DFT results

The reaction AlI* + F* + SiI4(g) → AlI2* + SiFI3(g) at a top Al atom (originally bonded to 5 F) on a-AlF3 (1.39 nm² slab cell) was studied in r²SCAN+rVV10 (remark: not checked against measurements; one site of one small amorphous model), where its reaction energy of the ligand's uptake equals 0.13 eV.

Within ωB97M-V//r²SCAN+rVV10, the reaction Al* + Hhfac(g) → Al(hfac)* + H* (on O) at a top Al atom (originally bonded to 3 O) on α-Al2O3 (0001), clean surface (1.37 nm² slab cell) (remark: not checked against measurements) is found to have a reaction energy of the ligand's uptake of -3.04 eV.

Within HSE06-D3(BJ)//r²SCAN+rVV10, the reaction Hf* + Cl* + Hhfac(g) → Hf(hfac)* + HCl(g) at a top Hf atom (originally bonded to 4 O and 3 Cl) on chlorinated (-111) facet of m-HfO2 carrying 9.2 Cl per square nanometre (1.31 nm² slab cell) (remark: not checked against measurements; includes the strain of a crowded layer; may include a rearrangement of the surface) is found to have a reaction energy of the ligand's uptake of -0.57 eV.